Compound; Symmetry; System; Theory; Remark; Surface energy per unit area [J/m^2]
Ba2PdSn6; P-3m1; (10-10) surface, 11.9 Å film; hybrid DFT (HSE06); doubtful: it includes the strain energy of another functional's geometry; 0.34
CdSnWO6; P42nm; (100) surface, 4.8 Å film; HISS; doubtful: it includes the strain energy of another functional's geometry; 0.87
PdAu₄Ag₄; I4/mmm; (001)-oriented surface, 4.0 Å thin film; optPBE-vdW; doubtful: it includes the strain energy of another functional's geometry; 1.11
CsZnAs; C2/m; (010) surface, 6.3 Å film; hybrid DFT (HSE06); -; 0.40
CoSn₄; Ccce; (110)-oriented surface, 5.4 Å thin film; DFT (LDA); doubtful: it includes the strain energy of another functional's geometry; 0.60
ordered TaNiGe₀.₅Si₀.₅; Pmc2₁; (110)-oriented surface, 9.8 Å thin film; MACE-MPA-0 (machine-learned potential); -; 2.46
Ni₃Cu; P4/mmm; (110)-oriented surface, 3.5 Å thin film; DFT (PBEsol); -; 2.45
Ca2NiCuSn4; Amm2; (010) surface, 8.7 Å film; r2SCAN+rVV10; -; 0.90
Ru₂Co₂NiAl₅; R-3m; (11-20)-oriented surface, 4.1 Å thin film; DFT (PBEsol); -; 2.48
La₂Au₆Al; P-3m1; (11-20)-oriented surface, 12.5 Å thin film; WC; doubtful: it includes the strain energy of another functional's geometry; 1.22
Pt₂Pd₈Bi; C2/m; (100)-oriented surface, 13.8 Å thin film; PET-OMAD-S (machine-learned potential); -; 2.12
PdAu2Zn2; R-3m; (10-11) surface, 10.8 Å film; MS0; doubtful: it includes the strain energy of another functional's geometry; 1.34